Calculations on Li₉Cu₂O₂F₇ (I4/mmm) with r2SCAN+rVV10 yield a formation energy of -2.46 eV per atom. Calculations on InPF6 (Fm-3m) with DFT (PBE) yield a formation energy of -2.42 eV per atom. With hybrid DFT (HSE06), we obtain for BaCd(SO₄)₂ (R3̄m) a formation energy of -1.89 eV per atom. With r2SCAN+rVV10, we obtain for Sr4FeO5 (C2) a formation energy of -2.61 eV per atom. With r2SCAN+rVV10, we obtain for ordered W₀.₅Mo₀.₅Se₂ (Pmma) a formation energy of -0.69 eV per atom. With DFT (r2SCAN), we obtain for Li₄ZnBeO₄ (C2) a formation energy of -2.05 eV per atom. Calculations on ThCr2Si2-type SrCo2P2 (I4/mmm) with DFT (PBE) yield a formation energy of -0.85 eV per atom. With DFT (r2SCAN), we obtain for PrMgZn₄ (F4̄3m) a formation energy of -0.23 eV per atom. With DFT (r2SCAN), we obtain for Mg₈Ti₃SiO₁₆ (P4̄m2) a formation energy of -3.12 eV per atom. With hybrid DFT (HSE06), we obtain for NiFe2TiO6 (R3) a formation energy of -2.11 eV per atom. With DFT (r2SCAN), we obtain for CuFe2Cr3S8 (R-3m) a formation energy of -0.76 eV per atom. With DFT (r2SCAN), we obtain for distrontium rhodate (Cmce) a formation energy of -2.22 eV per atom. With DFT (PBE), we obtain for Mo(OH)₃ (P1) a formation energy of -1.18 eV per atom. With DFT (PBE), we obtain for Nb₄CoP (P4/mcc) a formation energy of -0.47 eV per atom. Calculations on PbTiGeO₅ (Fmmm) with DFT (r2SCAN) yield a formation energy of -2.21 eV per atom. With r2SCAN+rVV10, we obtain for AgTaSe3 (Pnma) a formation energy of -0.56 eV per atom. With r2SCAN+rVV10, we obtain for Na₃LaBr₆ (C2) a formation energy of -1.95 eV per atom. With hybrid DFT (HSE06), we obtain for rock-salt SnSe (Fm-3m) a formation energy of -0.40 eV per atom. Experimentally, SnSe (Pnma) has a formation enthalpy of -21.7 kcal/mol (298 K, hot-zone calorimetry). Calculations on LuCr(BO₃)₂ (R3̄) with DFT (PBE) yield a formation energy of -2.60 eV per atom. With DFT (r2SCAN), we obtain for Ca₂Cu₃O₅ (Cmmm) a formation energy of -1.74 eV per atom. With DFT (PBE), we obtain for Ta₅Si₃B (P6₃/mcm) a formation energy of -0.64 eV per atom. With r2SCAN+rVV10, we obtain for Ca2Pb (Pnma) a formation energy of -0.71 eV per atom. When it is measured, the formation enthalpy is -215.48 kJ/mol (298 K). Calculations on PdCu₂Au₂ (I4/mmm) with DFT (r2SCAN) yield a formation energy of -0.09 eV per atom. With DFT (r2SCAN), we obtain for NaPt₂Zn₃ (P6/mmm) a formation energy of -0.47 eV per atom.